Calculated properties

Crystal; Space group; Case; Method; Remark; Result
CuLaSi; P63/mmc; -; r²SCAN; -; ħω_max 39 meV
CuSSrTe2Y; Cmcm; holes; HSE06 + SOC; -; "S (900 K, doping 1e+18 cm⁻³) 602 uV/K; S (900 K, doping 1e+19 cm⁻³) 414 uV/K; S (900 K, doping 1e+20 cm⁻³) 226 uV/K; S (900 K, doping 1e+21 cm⁻³) 76 uV/K"
chalcopyrite BeGeP2; -; -; r²SCAN; -; "refractive index for light polarized perpendicular to the c axis 3.096; index of refraction for c-polarized light 3.088"
InOCl; Pmmn; -; r²SCAN+rVV10 and r²SCAN; -; "wavenumber of the most intense infrared band 488 1/cm; intensity of the strongest IR band 506 km/mol; infrared intensity sum 1201 km/mol; ωLO,max 610 1/cm"
As2HLiSr3; Pnma; -; r²SCAN; -; "rms vibrational amplitude of Li in the a direction at 298 K 0.128 Å; Li rms displacement from equilibrium along b, ⟨u_b²⟩^(1/2), at 298 K 0.113 Å; root-mean-square displacement of lithium along the c axis at 298 K 0.138 Å; rms vibrational amplitude of Sr in the a direction at 298 K 0.097 Å; Sr rms displacement from equilibrium along b, ⟨u_b²⟩^(1/2), at 298 K 0.103 Å; root-mean-square displacement of strontium along the c axis at 298 K 0.106 Å"
HgC12N6H8Br2; P-1; -; r²SCAN+rVV10; without LO-TO splitting; top zone-centre optical mode 3210 1/cm
AgSnY; P63mc; n-type conduction; r²SCAN + SOC; The undoped crystal's own electrons and holes change the coefficient by 10 μV/K or more up to 10²¹ per cm³ at 300 K, up to 10²¹ at 600 K and up to 10²¹ at 900 K, and the second set's often at heavier doping and lower temperature too. Those values hang on the overlap, and on giving electrons and holes the same relaxation time. r2SCAN can close a real gap. HSE06 gives these bands no gap; "S (900 K, doping 1e+18 cm⁻³) -29 uV/K; S (900 K, doping 1e+19 cm⁻³) -30 uV/K; S (900 K, doping 1e+20 cm⁻³) -32 uV/K; S (900 K, doping 1e+21 cm⁻³) -39 uV/K"
V8N; P42/mnm; at 600 K; r²SCAN; -; "100 × F_cubic/F_harmonic at classical thermal displacements 17; percent of heat-carrying phonon scattering due to four-phonon processes 12; percentage of κ_lat carried by phonon coherences 3"
BaNb2O4; Pbcm; n-type conduction; r²SCAN + SOC; The undoped crystal's own electrons and holes change the coefficient by 10 μV/K or more up to 10¹⁸ per cm³ at 900 K, and the second set's often at heavier doping and lower temperature too. Those values hang on the gap, and on giving electrons and holes the same relaxation time. r2SCAN usually makes a gap too narrow. HSE06 gives these bands a gap of 1.46 eV; "peak thermoelectric power factor per relaxation time at room temperature 17 ×10¹⁰ W/(m K² s); peak thermoelectric power factor per relaxation time at 600 K 35 ×10¹⁰ W/(m K² s); peak thermoelectric power factor per relaxation time at 900 K 50 ×10¹⁰ W/(m K² s)"
CuGa4InSe8; P-42m; -; r²SCAN+rVV10; without LO-TO splitting; top zone-centre optical mode 286 1/cm
AlO5ScSr2; Ima2; -; r²SCAN; -; "average on-site force constant of Sr 115 N/m; average on-site force constant of Sc 283 N/m; average on-site force constant of Al 446 N/m; average on-site force constant of O 194 N/m"
tetragonal InLiO2; -; n-type conduction; HSE06 + SOC; -; "peak thermoelectric power factor per relaxation time at room temperature 2.3 ×10¹⁰ W/(m K² s); peak thermoelectric power factor per relaxation time at 600 K 6.4 ×10¹⁰ W/(m K² s); peak thermoelectric power factor per relaxation time at 900 K 12 ×10¹⁰ W/(m K² s)"
CrInMnO4; Imma; -; r²SCAN+U; -; "centroid of the Mn-projected phonon DOS 196 1/cm; centroid of the In-projected phonon DOS 182 1/cm; centroid of the Cr-projected phonon DOS 309 1/cm; centroid of the O-projected phonon DOS 446 1/cm"
AgAlMg2S4; I-42m; holes; HSE06 + SOC; -; "peak thermoelectric power factor per relaxation time at room temperature 19 ×10¹⁰ W/(m K² s); peak thermoelectric power factor per relaxation time at 600 K 30 ×10¹⁰ W/(m K² s); peak thermoelectric power factor per relaxation time at 900 K 35 ×10¹⁰ W/(m K² s)"
Cu2HfMnS4; I-42m; -; r²SCAN and PBEsol+U; -; "wavenumber of the most intense infrared band 346 1/cm; intensity of the strongest IR band 798 km/mol; infrared intensity sum 1864 km/mol; ωLO,max 371 1/cm"
MnPtAsO6; C2/c; at 600 K; r²SCAN+U; -; "median group velocity of heat-carrying phonons along the direction of highest thermal conductivity 2.8 km/s; median lifetime of the phonons responsible for heat conduction along the easiest heat-flow direction 5.5 ps"